Calculated properties

Formula & Symmetry & Case & Theory & Remark & Result & observed \\
\hline
WZnAl$_2$ & No. 119 & Zn$_\text{Al}^{×}$ center (site 2 of 2), 36-atom cell & HISS & - & density of states within about 0.4 eV of the Fermi level 0.168 states/eV per atom & - \\
MgPb$_2$Se$_3$ & No. 164 & Te$_\text{Se}$ center (next to 6 Pb), 1 in 12 & HSE06 & - & calculated widest gap near the Fermi level 0.813 eV; calculated gap between filled and empty levels 0.813 eV & - \\
Al8NP7 & P-4m2 & neutral N vacancy, 64-atom cell, from the pure elements & PBEsol & - & formation energy 4.37 eV & - \\
MgLa$_4$Zn$_3$ & No. 47 & Hf$_\text{La}$ center (next to 6 La, 2 Mg and 6 Zn), 1 in 16 & r2SCAN & - & lattice constant a 3.758 Å; lattice constant b 5.327 Å; lattice constant c 10.68 Å; mean distance from the doped site to its 14 nearest neighbours 3.313 Å; change in volume per atom -2.946 % & - \\
Ba$_3$LaS$_4$(110) surface & No. 13 & 11.1 Å film & vdW-DF3-opt1 & doubtful: it includes the strain energy of another functional's geometry & surface energy 0.72 J/m2 & - \\
Ba3Sc2ZrO9 & P-3m1 & neutral Ba vacancy (site 1 of 2), 30-atom cell, from the pure elements & OFR2 & doubtful: it includes the strain energy of another functional's geometry & formation energy 9.60 eV & - \\
Ti$_3$Nb & No. 38 & - & HSE06 & - & calculated band gap 0.00 eV & Ti3Nb (phase not stated): band gap 0 eV (a metal, no gap) \\
VAu$_6$Ag & No. 123 & Vac$_\text{Au}^{×}$ center (next to 8 Au and 4 V), 32-atom cell & HSE06 & - & net spin moment of the cell 0.000 μB & - \\
Ag$_2$Fe$_2$Rh$_8$Al$_3$Ga & No. 139 & - & PBEsol & - & net magnetic moment 0.56 μB/atom & - \\
La$_3$RhSe$_2$ & No. 139 & - & r2SCAN+SOC & - & density of states within about 0.2 eV of the Fermi level 0.711 states/eV per atom & - \\
CaScSb & No. 129 & Xe$_\text{i}^{×}$ center, 24-atom cell, from the pure elements & r2SCAN & - & formation energy 5.45 eV & - \\
Zr$_2$PtSi$_2$(100) surface & No. 71 & 3.8 Å film & HSE12 & doubtful & work function 3.73 eV & - \\
Ga$_8$AsSb$_7$ & No. 3 & As$_\text{Ga}^{×}$ center (site 2 of 4), 32-atom cell, from the pure elements & PBEsol & - & formation energy 1.43 eV & - \\
Pt4S3Se3Te2 & P1 & - & r2SCAN+D3(BJ)+SOC & - & density of states within about 0.4 eV of the Fermi level 0.281 states/eV per atom & - \\
Cu$_2$HgGeSe$_2$Te$_2$(110) surface & No. 42 & 6.0 Å film & HSE12 & - & ionization energy 5.84 eV & - \\
MgRh3Zn2O8 & R-3m & neutral Mg-on-Rh antisite, 28-atom cell, from the pure elements & LDA & doubtful: it includes the strain energy of another functional's geometry & formation energy -3.82 eV & - \\
Ti$_4$InSnC$_2$ & No. 187 & Mg$_\text{In}$ center, 1 in 4 & r2SCAN+SOC & - & density of states within about 0.4 eV of the Fermi level 0.408 states/eV per atom & - \\
La$_2$Rh$_2$Zn & No. 15 & - & rVV10 & doubtful: it includes the strain energy of another functional's geometry & formation energy -0.67 eV/atom & - \\
TiSn$_4$S$_9$Se & No. 8 & sheet, 2 layers & HSE06+D3(BJ) & doubtful: differences from other cells or methods may come from unequal k-meshes, smearings or other settings & calculated smallest direct gap 1.545 eV & - \\
La$_3$InSn$_3$ & No. 2 & V$_\text{In}^{×}$ center, 28-atom cell, from the pure elements & LDA & doubtful: it includes the strain energy of another functional's geometry & formation energy 1.39 eV & - \\
NbCr & No. 221 & - & MACE-MPA-0 (machine-learned potential) & - & volume 15.1 Å³/atom & - \\
VMnCoSi(110) surface & No. 216 & 5.9 Å film & PBEsol & - & work function 4.71 eV & - \\
MnS$_2$O$_6$F$_2$ & No. 147 & Cu$_\text{i}^{×}$ center, 33-atom cell, from the pure elements & r2SCAN & doubtful: it includes the strain energy of another functional's geometry & formation energy 2.18 eV & - \\
Sc$_5$Sb$_4$Se & No. 71 & - & PBEsol & - & density of states within about 0.4 eV of the Fermi level 0.301 states/eV per atom & - \\
MgTaN$_2$ & No. 141 & O$_\text{N}$ center, 1 in 16 & LDA & - & density of states within about 0.4 eV of the Fermi level 0.185 states/eV per atom & - \\
AsP$_3$ & - & Se$_\text{As}$ center in a sheet, 1 in 12 & r2SCAN & doubtful & ionization energy 5.50 eV & - \\
Cs2CaClI3 & Immm & (010) surface, 15.1 Å film & SG4 & - & electron affinity 1.61 eV & - \\
Mn$_4$VFeGe$_2$N$_2$ & No. 97 & - & PET-OMat-S (machine-learned potential) & - & formation energy -0.35 eV/atom & - \\
Ba$_4$N$_2$HBr & No. 166 & V$_\text{H}^{×}$ center, 32-atom cell, from the pure elements & SCAN+rVV10 & doubtful: it includes the strain energy of another functional's geometry & formation energy 1.06 eV & - \\
WFe$_2$Ni & No. 119 & - & PBEsol & - & net magnetic moment 0.65 μB/atom & - \\
PdPtNi2Si4 & Pm & - & PBEsol & - & longitudinal speed of sound in a polycrystal 5.938 km/s; transverse speed of sound in a polycrystal 3.099 km/s; elastic Debye temperature 435.7 K & - \\
Ru$_2$GeSi & No. 225 & - & TM & - & density of states within about 0.2 eV of the Fermi level 0.178 states/eV per atom; mean Fermi velocity 8.710 10⁵ m/s & - \\